Calculated properties

| Formula | Case | Functional | Remark | Result |
|---|---|---|---|---|
| Si-terminated ZrSi2(021) surface with one Si atom at 5.3 Å depth replaced by Zn | in the c < a < b setting | rev-vdW-DF2 | this method missed its lab check on pure metals | substitutional formation energy E_form (Zn supplied by solid zinc, Si removed to solid silicon) 0.74 eV |
| Sc-terminated ScSi(010) surface with one Sc atom at 2.6 Å depth replaced by H | axes c < a < b, H sits at the side of the vacancy, whose formation is included | r²SCAN+rVV10 on rescaled rev-vdW-DF2 geometries | the same calculation in rev-vdW-DF2 missed its lab check on pure metals; run without spin, though it may be magnetic | replacement energy of Sc by H, with ½ H2(g) as the H source and solid Sc as the Sc reservoir 3.07 eV; energy of segregation from the corresponding site 4.8 Å deep to this site (negative if favorable) -0.14 eV |